When huntite-type Al₃B₄NdO₁₂ is calculated with r2SCAN, the elastic constant (C11) is 400 GPa, the elastic constant (C12) is 210 GPa, the elastic constant (C13) is 104 GPa, the elastic constant (C33) is 257 GPa, the elastic constant (C44) is 74.5 GPa and the elastic constant (C14) is 22.6 GPa.
We ran r2SCAN+rVV10 on MgSe₄Sn₂ (space group C2/m) and found that its elastic constant (C46) is 6.7 GPa.
When MnNi₄Sb (space group C2/m) is calculated with r2SCAN, the elastic constant (C11) is 268 GPa, the elastic constant (C12) is 146 GPa, the elastic constant (C13) is 111 GPa, the elastic constant (C22) is 229 GPa, the elastic constant (C23) is 133 GPa and the elastic constant (C33) is 234 GPa.
When C₆H₁₄CuN₄O₁₂ (space group P-1) is calculated with r2SCAN+rVV10, the elastic constant (C45) is -3.6 GPa, the elastic constant (C46) is 1.2 GPa and the elastic constant (C56) is 1.6 GPa.